When a neutral vacant Cu site (Va_{Cu}) in MgPdCuO₄ in Imma, #74 (supercell of 28 atoms) is calculated with r2SCAN (remark: doubtful: the moment doesn't fit the electron count, so bands are partly filled on this k-mesh), the net spin moment of the cell is 1.5 μB and the largest spin moment on one atom is 0.745 μB.
We ran PBEsol on a substitutional Si impurity at the W site (Si_{W}) in WO₃ in P4/nmm, #129 (1 out of 8) and found that its net spin moment of the cell is 1.989 μB and its largest spin moment on one atom is 0.685 μB.
We ran r2SCAN on a substitutional Bi impurity at the Po site (Bi_{Po}) in Cd₂SPo in I4̄2d, #122 (1 out of 8) and found that its net spin moment of the cell is 0.999 μB and its largest spin moment on one atom is 0.253 μB.
When P substituting for C (site 2 of 2) in Si8C7Ge in F-43m (1 in 28) is calculated with rMS-RPBEl (remark: doubtful: the moment doesn't fit the electron count, so bands are partly filled on this k-mesh), the net spin moment of the cell is 0.750 μB and the largest spin moment on one atom is 0.006 μB.
When N substituting for O (site 3 of 6) in Sc2ZnVO6 in P1 (1 in 18) is calculated with r2SCAN+rVV10, the net spin moment of the cell is 2 μB and the largest spin moment on one atom is 0.786 μB.
When a substitutional Ge impurity at the Mo site (Ge_{Mo}) in α-MoO₃ in Pnma, #62 (doped with 12.5% germanium) is calculated with r2SCAN+rVV10, the net spin moment of the cell is 2 μB and the largest spin moment on one atom is 0.844 μB.
When a neutral interstitial H atom (Hᵢ) in HfI₄ in P1̄, #2 (supercell of 30 atoms) is calculated with LDA, the net spin moment of the cell is 1 μB and the largest spin moment on one atom is 0.207 μB.
When a neutral vacant Si site (Va_{Si}) in MgZrSi₂O₇ in C2, #5 (supercell of 33 atoms) is calculated with MS1, the net spin moment of the cell is 4 μB and the largest spin moment on one atom is 0.737 μB.
We ran PBEsol on a neutral Pb-on-Se antisite (Pb_{Se}) in Pb₂SeTe in P4/nmm, #129 (supercell of 32 atoms) (remark: doubtful) and found that its net spin moment of the cell is 0.359 μB and its largest spin moment on one atom is 0.072 μB.
We ran HSE06 on a substitutional P impurity at the O site (P_{O}) (3-fold site) in M-GdNbO₄ (1 out of 16) (remark: doubtful: the run may have ended in a false, metastable or unconverged electronic or spin state) and found that its net spin moment of the cell is 29 μB.
We ran PBEsol on a substitutional B impurity at the O site (B_{O}) in pyrite-type MgO₂ (doped with 12.5% boron) and found that its net spin moment of the cell is 1 μB and its largest spin moment on one atom is 0.120 μB.
When a neutral interstitial H atom (Hᵢ) in BaRuSbO₆ in P312, #149 (supercell of 27 atoms) is calculated with B3PW91, the net spin moment of the cell is 8 μB and the largest spin moment on one atom is 2.079 μB.
When In₁₂Ga₃Si₂N₁₃ in C2, #5 (well-separated dopants) is calculated with TASK, the net spin moment of the cell is 2 μB and the largest spin moment on one atom is 0.181 μB.
When a substitutional Mn impurity at the Co site (Mn_{Co}) in Sc₃Co₂Ga in P4/mmm, #123 (1 out of 8) is calculated with HSE12s (remark: doubtful), the net spin moment of the cell is 9.582 μB.
We ran r2SCAN on a substitutional Bi impurity at the Te site (Bi_{Te}) (site 3 of 6) in MgCd₂Te₃ in P3m1, #156 (1 out of 18) (remark: doubtful: the moment doesn't fit the electron count, so bands are partly filled on this k-mesh) and found that its net spin moment of the cell is 0.556 μB and its largest spin moment on one atom is 0.142 μB.
When a substitutional Cd impurity at the In site (Cd_{In}) in InGa₇Se₆S₂ in P3m1, #156 (1 out of 4) is calculated with r2SCAN+D3(BJ) (remark: doubtful), the net spin moment of the cell is 0.333 μB and the largest spin moment on one atom is 0.018 μB.
We ran r2SCAN+rVV10 on a substitutional H impurity at the O site (H_{O}) in GeO in Pca2₁, #29 (1 out of 16) and found that its net spin moment of the cell is 1 μB and its largest spin moment on one atom is 0.119 μB.
We ran AM05 on a neutral vacant Sb site (Va_{Sb}) (site 1 of 2) in Al₆PAs₃Sb₂ in P3m1, #156 (supercell of 48 atoms) (remark: doubtful: the moment doesn't fit the electron count, so bands are partly filled on this k-mesh) and found that its net spin moment of the cell is 0.824 μB and its largest spin moment on one atom is 0.062 μB.
When a neutral S vacancy (site 2 of 8) in Hf2ZrTiS8 in P3m1 (36-atom cell) is calculated with rVV10 (remark: doubtful), the net spin moment of the cell is 0.111 μB and the largest spin moment on one atom is 0.015 μB.
We ran r2SCAN+rVV10 on Pd substituting for Ag in chalcopyrite AgGaSe2 in I-42d (1 in 10) and found that its net spin moment of the cell is 1 μB and its largest spin moment on one atom is 0.528 μB.
We ran vdW-DF-cx on Pb substituting for Li in LiMnBO3 in P-6 (1 in 6) (remark: not the ground state) and found that its net spin moment of the cell is 29 μB and its largest spin moment on one atom is 4.413 μB.
When a neutral vacant O site (Va_{O}) in AcCuTeO₆ in P312, #149 (supercell of 27 atoms) is calculated with r2SCAN+D3(BJ)-ATM, the net spin moment of the cell is 4 μB and the largest spin moment on one atom is 1.036 μB.
When a substitutional Sb impurity at the S site (Sb_{S}) (site 4 of 6) in HfSnS₃Se in P3m1, #156 (1 out of 18) is calculated with LDA (remark: doubtful: the moment doesn't fit the electron count, so bands are partly filled on this k-mesh), the net spin moment of the cell is 0.729 μB and the largest spin moment on one atom is 0.255 μB.
We ran HSE12s on a neutral Al interstitial in V4AlSe8 in F-43m (26-atom cell) and found that its net spin moment of the cell is 17 μB and its largest spin moment on one atom is 2.567 μB.
We ran PBEsol on a neutral vacant Ga site (Va_{Ga}) (4-fold site) in GaI₂ in C2, #5 (supercell of 48 atoms) and found that its net spin moment of the cell is 1 μB and its largest spin moment on one atom is 0.247 μB.
When a substitutional Nb impurity at the Mo site (Nb_{Mo}) in MoOCl₄ in I4, #79 (1 out of 4) is calculated with MGGAC, the net spin moment of the cell is 0.998 μB and the largest spin moment on one atom is 0.159 μB.
We ran HSE06 on As substituting for S (site 2 of 3) in a sheet of Sn5S6Se4 (1 in 12) (remark: doubtful) and found that its net spin moment of the cell is 0.000 μB and its largest spin moment on one atom is 0.000 μB.
When Ru substituting for Fe in MnFeCo2 in P4/mmm (1 in 8) is calculated with PBEsol (remark: doubtful: two programs disagree under PBEsol), the net spin moment of the cell is 69.55 μB.
When a substitutional Si impurity at the P site (Si_{P}) in KMoPO₅Cl in P4/nmm, #129 (1 out of 4) is calculated with r2SCAN+D3(BJ)-ATM, the net spin moment of the cell is 3 μB.
We ran r2SCAN+D3(BJ)-ATM on a substitutional Zn impurity at the Ga site (Zn_{Ga}) (site 1 of 3) in Ga₃AlN₃P in Pm, #6 (1 out of 12) (remark: doubtful) and found that its net spin moment of the cell is 0.233 μB and its largest spin moment on one atom is 0.034 μB.
When a neutral N vacancy in Al3BN2P2 in P-4m2 (64-atom cell) is calculated with PBEsol, the net spin moment of the cell is 0.955 μB.
When a neutral vacant Br site (Va_{Br}) in NaO₂Br in P2₁/c, #14 (supercell of 32 atoms) is calculated with LDA (remark: doubtful), the net spin moment of the cell is 0.000 μB and the largest spin moment on one atom is 0.000 μB.